DFT results

We ran GGA-PBEsol on a neutral Ru-on-Co antisite in Mo2RuCo (P4/mmm) (32-atom cell) and found that its density of states within about 0.4 eV of the Fermi energy is 0.920 states/eV per atom.
We ran GGA-PBEsol on In4Ga4SbAs3Bi4 (R3m) and found that its density of states within about 0.4 eV of the Fermi energy is 0.148 states/eV per atom and its ΔH$_{mix}$ relative to InGaSbBi (R3m) and InGaAsBi (R3m) is -2.212 meV atom⁻¹.